* Ti substituting for Si at the (114)[1-10] symmetric tilt grain boundary in C11b WSi2, substituting on the most open Si site, one solute atom per 0.82 nm²: DFT (r2SCAN) (remark: not checked against measurements) segregation energy from a substitutional site in bulk WSi2 (negative if bound) -1.40 eV
* tungsten on Si sites in the tetragonal WSi2(110) / Ti-terminated TiN(111) coincidence interface, 0.71 nm² per antisite atom, 4:9 surface unit cells, rotation angle 0.2°, misfit strains of 1.2% and 0.4% taken up by TiN: RPBE (remark: not checked against measurements; an idealized interface, with no sites tried inside the TiN) segregation energy from a substitutional site in bulk WSi2 (negative if bound) (most stable site) -2.32 eV
* P substituting for W at the coincidence interface of tetragonal WSi2(110) with Si-terminated 3C-SiC(111), solute replacing the most open W atom, one per 0.71 nm², 4:9 surface-cell coincidence, 0.2° rotation, strain on SiC -1.7% and -2.5%: DFT (r2SCAN) (remark: not checked against measurements; an idealized interface, with no sites tried inside the SiC) segregation energy from a substitutional site in bulk WSi2 (negative if bound) -3.38 eV
* Cl substituting for W at the tetragonal WSi2(110)/Ta-terminated WC-type TaN(0001) coincidence interface, solute replacing the most open W atom, one per 0.71 nm², 4:9 surface-cell coincidence, 0.2° rotation, strain on TaN 3.1% and 2.3%: DFT (r2SCAN) (remark: not checked against measurements; an idealized interface, with no sites tried inside the TaN) segregation energy from a substitutional site in bulk WSi2 (negative if bound) -3.28 eV